1. orthorhombic La1 Ni1 Sn1 in Pnma: r2SCAN 1D u_rms(La) at 0 K 0.037 Å, 1D u_rms(Ni) at 0 K 0.051 Å, 1D u_rms(Sn) at 0 K 0.037 Å
2. cubic Co2 N1 Nb4 in Fd-3m: r2SCAN 1D u_rms(Nb) at 0 K 0.033 Å, 1D u_rms(Co) at 0 K 0.042 Å, 1D u_rms(N) at 0 K 0.050 Å
3. rhombohedral Am6 Np1 O12 in R-3: r2SCAN 1D u_rms(Np) at 0 K 0.025 Å, 1D u_rms(Am) at 0 K 0.027 Å, 1D u_rms(O) at 0 K 0.059 Å
4. orthorhombic ordered HfSe1.5S0.5 in Pmn21: r²SCAN+rVV10 1D u_rms(Hf) at 0 K 0.035 Å, 1D u_rms(Se) at 0 K 0.040 Å, 1D u_rms(S) at 0 K 0.048 Å
5. monoclinic N6 Si2 Sr5 in C2/c: r2SCAN 1D u_rms(Sr) at 0 K 0.042 Å, 1D u_rms(Si) at 0 K 0.042 Å, 1D u_rms(N) at 0 K 0.059 Å
6. cubic Ge1 Ir1 Mn1 Ti1 in F-43m: r2SCAN 1D u_rms(Ti) at 0 K 0.038 Å, 1D u_rms(Mn) at 0 K 0.037 Å, 1D u_rms(Ir) at 0 K 0.027 Å, 1D u_rms(Ge) at 0 K 0.036 Å
7. tetragonal In2 Mg1 Te4 in I-4: r²SCAN+rVV10 1D u_rms(Mg) at 0 K 0.063 Å, 1D u_rms(In) at 0 K 0.044 Å, 1D u_rms(Te) at 0 K 0.043 Å
8. orthorhombic C2 Ga1 Ti4 in Cmcm: r2SCAN 1D u_rms(Ti) at 0 K 0.039 Å, 1D u_rms(Ga) at 0 K 0.039 Å, 1D u_rms(C) at 0 K 0.052 Å
9. monoclinic Ca1 F8 In2 in C2/m: r2SCAN 1D u_rms(Ca) at 0 K 0.050 Å, 1D u_rms(In) at 0 K 0.036 Å, 1D u_rms(F) at 0 K 0.068 Å
10. trigonal Gd1 Li3 P2 in P-3m1: r2SCAN 1D u_rms(Li) at 0 K 0.089 Å, 1D u_rms(Gd) at 0 K 0.034 Å, 1D u_rms(P) at 0 K 0.051 Å
11. double perovskite Sr2YTaO6: r2SCAN 1D u_rms(Sr) at 0 K 0.042 Å, 1D u_rms(Y) at 0 K 0.033 Å, 1D u_rms(Ta) at 0 K 0.027 Å, 1D u_rms(O) at 0 K 0.060 Å
12. perovskite NdRhO3 in Pnma: r2SCAN 1D u_rms(Nd) at 0 K 0.032 Å, 1D u_rms(Rh) at 0 K 0.030 Å, 1D u_rms(O) at 0 K 0.054 Å
13. triclinic As1 Bi1 Mn1 O5 in P-1: r²SCAN+U 1D u_rms(Bi) at 0 K 0.032 Å, 1D u_rms(Mn) at 0 K 0.045 Å, 1D u_rms(As) at 0 K 0.036 Å, 1D u_rms(O) at 0 K 0.060 Å
14. Ti2GaN MAX phase: r2SCAN 1D u_rms(Ti) at 0 K 0.037 Å, 1D u_rms(Ga) at 0 K 0.043 Å, 1D u_rms(N) at 0 K 0.049 Å
15. CoSF in P2/m: r2SCAN 1D u_rms(Co) at 0 K 0.042 Å, 1D u_rms(S) at 0 K 0.045 Å, 1D u_rms(F) at 0 K 0.062 Å
16. TaNiP in Pnma: r2SCAN 1D u_rms(Ta) at 0 K 0.028 Å, 1D u_rms(Ni) at 0 K 0.041 Å, 1D u_rms(P) at 0 K 0.042 Å
17. Y2CS in R-3m: r2SCAN 1D u_rms(Y) at 0 K 0.036 Å, 1D u_rms(C) at 0 K 0.061 Å, 1D u_rms(S) at 0 K 0.048 Å
18. tetragonal Ca4 Ge1 P4 in P42/nmc: r2SCAN 1D u_rms(Ca) at 0 K 0.054 Å, 1D u_rms(Ge) at 0 K 0.041 Å, 1D u_rms(P) at 0 K 0.053 Å
19. hexagonal Be5 Hf1 in P6/mmm: r2SCAN 1D u_rms(Hf) at 0 K 0.029 Å, 1D u_rms(Be) at 0 K 0.063 Å
20. MgInAlS4 in I-4: r2SCAN 1D u_rms(Mg) at 0 K 0.061 Å, 1D u_rms(In) at 0 K 0.042 Å, 1D u_rms(Al) at 0 K 0.053 Å, 1D u_rms(S) at 0 K 0.055 Å
21. LuBi2O4Br in P4/mmm: r2SCAN 1D u_rms(Lu) at 0 K 0.032 Å, 1D u_rms(Bi) at 0 K 0.030 Å, 1D u_rms(O) at 0 K 0.056 Å, 1D u_rms(Br) at 0 K 0.051 Å
22. rhombohedral Al1 Cr3 S8 V1 in R3m: r2SCAN 1D u_rms(Al) at 0 K 0.049 Å, 1D u_rms(Cr) at 0 K 0.042 Å, 1D u_rms(V) at 0 K 0.045 Å, 1D u_rms(S) at 0 K 0.048 Å
23. Sr5NbN5 in Pbcm: r2SCAN 1D u_rms(Sr) at 0 K 0.041 Å, 1D u_rms(Nb) at 0 K 0.033 Å, 1D u_rms(N) at 0 K 0.063 Å
24. tetragonal In3 Zr1 in I4/mmm: r2SCAN 1D u_rms(Zr) at 0 K 0.037 Å, 1D u_rms(In) at 0 K 0.040 Å
25. tetragonal Ga1 Hf2 Pd2 Sb1 in I-42d: r2SCAN 1D u_rms(Hf) at 0 K 0.030 Å, 1D u_rms(Pd) at 0 K 0.034 Å, 1D u_rms(Ga) at 0 K 0.041 Å, 1D u_rms(Sb) at 0 K 0.033 Å
26. rhombohedral As2 Ni2 O8 Sr1 in R-3: r²SCAN+U 1D u_rms(Sr) at 0 K 0.052 Å, 1D u_rms(Ni) at 0 K 0.039 Å, 1D u_rms(As) at 0 K 0.035 Å, 1D u_rms(O) at 0 K 0.058 Å
27. rhombohedral Mn1 O6 Sn2 Zn1 in R3: r²SCAN+U 1D u_rms(Zn) at 0 K 0.044 Å, 1D u_rms(Mn) at 0 K 0.043 Å, 1D u_rms(Sn) at 0 K 0.031 Å, 1D u_rms(O) at 0 K 0.054 Å
28. trigonal Fr1 Lu1 Mo2 O8 in P-3m1: r²SCAN+U 1D u_rms(Fr) at 0 K 0.046 Å, 1D u_rms(Lu) at 0 K 0.035 Å, 1D u_rms(Mo) at 0 K 0.038 Å, 1D u_rms(O) at 0 K 0.075 Å
29. hexagonal F1 O12 Se4 Y3 in P63: r2SCAN 1D u_rms(Y) at 0 K 0.038 Å, 1D u_rms(Se) at 0 K 0.040 Å, 1D u_rms(O) at 0 K 0.065 Å, 1D u_rms(F) at 0 K 0.061 Å
30. Mg2PN3 in Cmc21: r2SCAN 1D u_rms(Mg) at 0 K 0.050 Å, 1D u_rms(P) at 0 K 0.037 Å, 1D u_rms(N) at 0 K 0.051 Å
31. Sc3InN2 in P63/mmc: r2SCAN 1D u_rms(Sc) at 0 K 0.040 Å, 1D u_rms(In) at 0 K 0.039 Å, 1D u_rms(N) at 0 K 0.053 Å
32. CuNb3O8 in P21/c: r2SCAN 1D u_rms(Cu) at 0 K 0.052 Å, 1D u_rms(Nb) at 0 K 0.034 Å, 1D u_rms(O) at 0 K 0.056 Å